Simulation summary

Crystal; Space group; measured; Theory; Result
FeMo(SO₄)₃; P2₁/c; -; r2SCAN; formation energy from the elements -1.52 eV/atom
La₃Te₂I₂; R3̄m; -; linear response in PBEsol; EPC constant λ 0.53
nickel molybdate (NiMoO₄); C2/m; formation enthalpy = -251.3 kcal/mol, or -1.816 eV/atom (298 K); r2SCAN+U; formation energy from the elements -1.74 eV/atom
Mo₆Cr₂CN; Fm3̄m; -; r2SCAN; compression modulus 248 GPa